First-principles data

Fe2GeSe4 [P-42m, no. 111] by r²SCAN → theoretical density 4.97 g/cm³, energy above the convex hull of competing phases 21 meV/atom, energy of cohesion 3.68 eV atom⁻¹, N(EF) 0.03 per eV per atom; vs expt.: Fe2GeSe4 (orthorhombic, Pnma): density 5.42 g/cm³ (X-ray density)